| Crystal | System | Method | Remark | Dissociation energy D_0 [eV] |
|---|---|---|---|---|
| CO⁺ formation by elimination of neutral Mo(CO)4(OH2) from gas-phase Mo(CO)5(OH2)⁺ | - | ωB97M-V//ωB97X-D3(BJ) | not checked against measurements; far from the other functionals | 8.42 |
| gas-phase dissociation Nb(OMe)⁺ → Nb + OCH3⁺ (rearranged) | - | ωB97M-V//ωB97X-D3(BJ) | not checked against measurements | 5.24 |
| dissociation of gas-phase SbOF3⁺ into SbF3⁺ and O | - | ωB97M-V//ωB97X-D3(BJ) | not checked against measurements | 2.25 |
| gas-phase dissociation TiCp(NMe2)⁺ (rearranged) → Ti(NMe2)⁺ + Cp | - | ωB97M-V//ωB97X-D3(BJ) | not checked against measurements | 4.56 |
| gas-phase dissociation Ru(cod)(CO)2⁺ → Ru(cod)(CO) + CO⁺ | cod: 1,5-cyclooctadiene | ωB97M-V//ωB97X-D3(BJ) | not checked against measurements | 9.70 |
| SiFClI⁻(g) → SiFCl(g) + I⁻(g) | - | ωB97M-V//ωB97X-D3(BJ) | not checked against measurements | 1.23 |
| gas-phase dissociation Ir(hfac)(C2H4)⁺ → Ir(hfac)⁺ + C2H4 | hfac: hexafluoroacetylacetonato | ωB97M-V//ωB97X-D3(BJ) | not checked against measurements | 2.61 |
| the gas-phase dissociation Hf(NMe2)3(OEt)⁺ → Hf(NMe2)2(OEt) + NMe2⁺ | - | ωB97M-V//ωB97X-D3(BJ) | not checked against measurements; a ground state's spin is unsure; the ion is taken intact, though it has a lower isomer | 5.93 |
| the gas-phase dissociation Bi(vinyl)2⁻ → Bi(vinyl)⁻ + C2H3 | - | ωB97M-V//ωB97X-D3(BJ) | not checked against measurements | 2.27 |
| gas-phase dissociation PCl2(NEtMe)⁺ → PCl2 + NEtMe⁺ (rearranged) | - | ωB97M-V//ωB97X-D3(BJ) | not checked against measurements; the ion is at best metastable | -0.24 |
| the gas-phase dissociation InMe3(PH3)⁻ (in loosely held pieces) → InMe2(PH3)⁻ (as loosely held pieces) + CH3 | - | ωB97M-V//ωB97X-D3(BJ) | not checked against measurements | 1.72 |
| gas-phase dissociation TiCl3(SMe)⁺ → TiCl3⁺ + SMe | - | ωB97M-V//ωB97X-D3(BJ) | not checked against measurements | 2.37 |
| the gas-phase dissociation 4-NCC6H4NH2⁺ → C7H4N (SMILES N#Cc1cc[c]cc1) + NH2⁺ | parent molecule: 4-aminobenzonitrile | ωB97M-V//ωB97X-D3(BJ) | not checked against measurements | 7.57 |
| dissociation of gas-phase LuBr2⁺ into LuBr⁺ and Br | - | ωB97M-V//ωB97X-D3(BJ) | not checked against measurements | 3.94 |
| gas-phase release of a singly charged hydrogen cation from IrH(CO)2⁺ to form Ir(CO)2 | - | ωB97M-V//ωB97X-D3(BJ) | not checked against measurements; includes a large, rough spin-orbit shift | 8.20 |
| the gas-phase dissociation SbHBr2⁺ (rearranged) → SbBr2⁺ + H | - | ωB97M-V//ωB97X-D3(BJ) | not checked against measurements | 1.70 |
| the gas-phase dissociation HfCl(NMe2)⁻ → Hf(NMe2) + Cl⁻ | - | ωB97M-V//ωB97X-D3(BJ) | not checked against measurements | 2.21 |
| gas-phase dissociation Sn(CH2tBu)Cl3⁺ → SnCl3 + CH2tBu⁺ (rearranged) | - | ωB97M-V//ωB97X-D3(BJ) | not checked against measurements; the ion is at best metastable | -0.40 |
| dissociation of GeF2(OH)⁺ into GeF2⁺ and OH in the gas phase | - | ωB97M-V//ωB97X-D3(BJ) | not checked against measurements | 4.14 |
| gas-phase dissociation MoO(NMe2)⁺ → Mo(NMe2)⁺ + O | - | ωB97M-V//ωB97X-D3(BJ) | not checked against measurements | 5.58 |
| gas-phase dissociation AuCl(CNMe)⁺ → AuCl + CNMe⁺ | CNMe: methyl isocyanide | ωB97M-V//ωB97X-D3(BJ) | not checked against measurements | 4.85 |
| gas-phase dissociation HfCl3(OtBu)⁻ → HfCl3⁻ + OtBu | - | ωB97M-V//ωB97X-D3(BJ) | not checked against measurements | 4.80 |
| the gas-phase dissociation SnMeCl⁻ → SnCl⁻ + CH3 | - | ωB97M-V//ωB97X-D3(BJ) | not checked against measurements | 2.24 |
| PH3⁺ formation by elimination of neutral Ru(CO)3 from gas-phase Ru(CO)3(PH3)⁺ | - | ωB97M-V//ωB97X-D3(BJ) | not checked against measurements | 4.69 |